Formula  Space group  Method  Remark  Net moment [μB/atom]
TbInSiO₅  P2₁2₁2₁  DFT-r2SCAN  4f moments left out  0.0